Compound  Symmetry  Case  Method  Remark  Result
Mo3S4Te2  -  2D form, uniaxial strain εxx = +0.8%, x ∥ shortest lattice vector  PBE0@PBE  -  computed energy band gap 2.7 eV
tetragonal VNbC2  P4/mmm, No. 123  -  GGA-PBEsol  -  electronic density of states near the Fermi level (within about 0.4 eV) 0.497 states/eV per atom; energy difference ΔE with respect to the R-3m ordered configuration 38.53 meV/atom
orthorhombic TiTaSiGe  Pmm2, No. 25  +0.8% isotropic strain within the (010) plane  PET-OMAD-S (machine-learned potential)  -  elastic strain energy 0.999 meV/atom; mean in-plane stress σ∥ (positive = tensile) 1.289 GPa
monoclinic Nb2TiN3  P2/m, No. 10  in the unit cell of Hf2TiN3  PW91  -  electronic density of states near the Fermi level (within about 0.4 eV) 0.533 states/eV per atom
tetragonal GdPt2GeSi  P4/nmm, No. 129  -  PBE+U  -  E_f -1.0 eV atom⁻¹
orthorhombic GaAlO3  Pmn21, No. 31  -  LDA  -  CBM effective mass 0.39 mₑ
NiAg3  P4/mmm  -1.5% uniaxial strain along [110]  GGA-PBEsol  -  V/N 15 Å³/atom
tetragonal TlNaI2  P4/mmm, No. 123  in the unit cell of TlInI2  LDA  without LO-TO splitting  top zone-centre optical mode 109 cm-1
LiLaZn4Ge4  P4mm  -  optB88-vdW  -  V/N 20 Å³/atom
Sc3InAlN5  Cm  +1.2% biaxial strain in the (100) plane  r²SCAN  -  unit-cell parameter a 10.50 Å; b lattice parameter 3.193 Å; c lattice constant 7.792 Å; mass density 5.094 g cm⁻³; mean nearest-neighbour distance 2.172 Å; shortest N nearest-neighbour distance 2.119 Å
tetragonal La2CoTiS6  P4/mmm, No. 123  -  GGA-PBEsol  -  mass density 5.090 g cm⁻³; mean nearest-neighbour distance 2.415 Å; unit-cell parameter a 6.335 Å; c lattice constant 4.691 Å; mean bond length between the Ti site and its 6 nearest neighbours 2.327 Å
InGaSSe  -  2D form, biaxial strain ε∥ = +1%  GGA-PBE  doubtful  electron affinity χ 4.8 eV
orthorhombic SrZnF4  Cmc21, No. 36  -  GGA-PBEsol  -  computed energy band gap 4.4 eV
rhombohedral Pb4SnSe4Te  R3m, No. 160  -  LDA  -  V/N 29 Å³/atom
monoclinic Zr2TiPtSi4  Pm, No. 6  -2% isotropic strain within the (001) plane  r²SCAN  -  unit-cell parameter a 4.936 Å; b lattice parameter 3.642 Å; c lattice constant 7.362 Å; mass density 6.748 g cm⁻³; mean nearest-neighbour distance 2.471 Å; shortest Ti nearest-neighbour distance 2.652 Å
Cu5NiSn2  Pmm2  +1.6% uniaxial strain along [010]  GGA-PBE  -  V/N 14 Å³/atom